{"formula": "K2NiF4-type Sr2SnO4", "sg": "I4/mmm, #139", "case": "biaxially strained by -1.2% in the (100) plane", "xc": "DFT (PBEsol)", "remark": "without LO-TO splitting", "highest Γ-point phonon frequency [cm⁻¹]": 746}